Calculated properties

[SevenNet-l3i5 (machine-learned potential)] CrAu4Mg3 in I4/mmm (remark: not the ground state; doubtful: it relaxed to a cell whose proportions differ from the given one's by over 8%): average volume per atom = 18.0 Å^3/atom
[PET-MAD-S 1.6 (machine-learned potential)] Sr2Zn3Ga4Si in P-4m2, +1.6% biaxial strain in the (001) plane: average volume per atom = 20.3 Å^3/atom
[HSE06 hybrid DFT] Ga6P4SbAs in C222: average volume per atom = 22.1 Å^3/atom
[BEEF-vdW] YHf3N4 in P63/mmc: average volume per atom = 12.4 Å^3/atom
[r2SCAN meta-GGA] Ru2Al3 in I4/mmm: average volume per atom = 13.5 Å^3/atom
[r2SCAN meta-GGA] LaAg3Sb2 in P-3m1: average volume per atom = 23.9 Å^3/atom
[r2SCAN meta-GGA] Ti2RuNiSb2 in I-42d: average volume per atom = 18.1 Å^3/atom
[r2SCAN meta-GGA] Hf2Ti2NbN5 in R-3m: average volume per atom = 10.6 Å^3/atom
[DFT (PBEsol)] IrCo2 in P-3m1, +2.4% biaxial strain in the (0001) plane: average volume per atom = 12.4 Å^3/atom
[DFT (PBEsol)] RhIn3 in P42/mnm: average volume per atom = 21.7 Å^3/atom
[rVV10] TaFeTe2 in P3m1, spins parallel: average volume per atom = 24.9 Å^3/atom
[PET-MAD-S 1.6 (machine-learned potential)] Ga3AlN4 in P3m1, -1.6% uniaxial strain along [0001]: average volume per atom = 11.0 Å^3/atom